Calculated properties

compound, case, theory, remark, Hf 4f7/2 core-electron binding energy (CEBE) from the adsorbate-free substrate's vacuum level on a scale anchored to one measured line [eV]
hydroxylated m-HfO2(-111) with terminal and bridging OH coverages of 2.3 and 2.3 nm⁻², "surface Hf atom (bonded to 6 O, and to O of the adsorbate; 1.6 Å below the adsorbate-free surface's top heavy atom) beside intact adsorbed benzaldehyde, θ = 0.76 nm⁻²", r2SCAN ΔSCF on r2SCAN+rVV10 geometries, "its lab check passed, but had no case like this; its calibration, in a metal, may not carry over; less sure for a transition metal in a compound", 21.64